DFT results

Q: What does derived from diffusion Monte Carlo on cohesion (with LDA's fixed nodes) and from the RPA on formation and cohesion (on r²SCAN's orbitals) give for As2TeSe2 (space group Pmn21)?
A: The RPA underestimation of the cohesive energy is 0.11 eV/atom.

Q: What does derived from diffusion Monte Carlo on cohesion (with LDA's fixed nodes) and from the RPA on formation and cohesion (on r²SCAN's orbitals) give for BaAlO(BO3) (space group P-6)?
A: The RPA underestimation of the cohesive energy is 0.25 eV/atom.

Task: estimate the derived from diffusion Monte Carlo on cohesion (with LDA's fixed nodes) and from the RPA on formation and cohesion (on r²SCAN's orbitals) result for Ba4N2HBr (space group R-3m).
Answer: RPA underestimation of the cohesive energy 0.17 eV/atom

Task: estimate the derived from diffusion Monte Carlo on cohesion (with LDA's fixed nodes) and from the RPA on formation and cohesion (on r²SCAN's orbitals) result for BaSi4O9 (space group P-6c2).
Answer: RPA underestimation of the cohesive energy 0.23 eV/atom

Task: estimate the derived from diffusion Monte Carlo on cohesion (with LDA's fixed nodes) and from the RPA on formation and cohesion (on r²SCAN's orbitals) result for BaSiTeO6 (space group P312).
Answer: RPA underestimation of the cohesive energy 0.18 eV/atom

Q: What does derived from diffusion Monte Carlo on cohesion (with LDA's fixed nodes) and from the RPA on formation and cohesion (on r²SCAN's orbitals) give for Ca3P4 (space group Fdd2)?
A: The RPA underestimation of the cohesive energy is 0.09 eV/atom.

Q: What does derived from diffusion Monte Carlo on cohesion (with LDA's fixed nodes) and from the RPA on formation and cohesion (on r²SCAN's orbitals) give for BeSiP2 (space group I-42d)?
A: The RPA underestimation of the cohesive energy is 0.10 eV/atom.

Q: What does derived from diffusion Monte Carlo on cohesion (with LDA's fixed nodes) and from the RPA on formation and cohesion (on r²SCAN's orbitals) give for wurtzite-derived beryllium silicon nitride?
A: The RPA underestimation of the cohesive energy is 0.24 eV/atom.